Simulation summary

According to r²SCAN+rVV10, the (010) Ni7Al3 surface (No. 12) (t_film = 7.3 Å) has a density of states within about 0.2 eV of the Fermi level of 0.785 states/eV per atom.
At the r²SCAN level, a zinc dopant on a palladium site (15-fold site) in V3Pd4 (No. 65) (1/16 substitution) shows a lattice constant a of 4.785 Å, a lattice constant b of 8.282 Å, a lattice constant c of 4.960 Å, a mean distance from the doped site to its 15 nearest neighbours of 2.893 Å and a change in volume per atom of -0.234 %.
At the r²SCAN+D3(BJ) level, the (010) HfNb2TiO8 surface (No. 35) (t_film = 10.1 Å) shows an ionization energy of 4.00 eV.
According to BLYP, SrMgRh4 (No. 216) has a density of states within about 0.4 eV of the Fermi level of 1.102 states/eV per atom.
At the LDA level, Ag substituting for Mg (next to 8 Mg and 6 Zn) in Mg4Zn3 (R-3) (1 in 16) (remark: doubtful: it includes the strain energy of another functional's geometry) shows a substitution energy of -0.68 eV.
According to BEEF-vdW, a neutral scandium-on-lanthanum antisite in La3Y3ScSe8 (No. 166) (30-atom cell, μ_i = μ_i(pure element)) (remark: doubtful: it includes the strain energy of another functional's geometry) has a defect formation energy of 1.07 eV.
According to HSE, the (001) BaIrAs2 surface (No. 63) (t_film = 11.3 Å) has a work function of 3.34 eV.
At the LDA level, Cd2PbGeP4 (No. 82) shows a shear modulus (Hill average) of 32.24 GPa, a Young's modulus (Hill average) of 83.99 GPa, a highest zone-centre vibration of the computed cell of 362.1 cm⁻¹, a Poisson's ratio (Hill average) of 0.302, a longitudinal speed of sound in a polycrystal of 4.553 km/s and a transverse speed of sound in a polycrystal of 2.423 km/s.
At the MS0 level, a sulfur dopant on an oxygen site in AcOH (No. 216) (1/8 substitution) shows a calculated widest gap near the Fermi level of 3.851 eV and a calculated gap between filled and empty levels of 3.851 eV.
According to BEEF-vdW, a barium dopant on a lanthanum site in CaLaPdCu (No. 38) (1/6 substitution) has a density of states within about 0.4 eV of the Fermi level of 0.693 states/eV per atom.
According to optB88-vdW, a zirconium dopant on a silver site in silver(I) carbonate (No. 11) (1/12 substitution) (remark: doubtful: it includes the strain energy of another functional's geometry) has a substitution energy of -3.34 eV.
At the r²SCAN level, a neutral gallium vacancy (site 2 of 7) in Ga7P3AsSb3 (No. 1) (42-atom cell, μ_i = μ_i(pure element)) (remark: doubtful) shows a defect formation energy of 2.94 eV.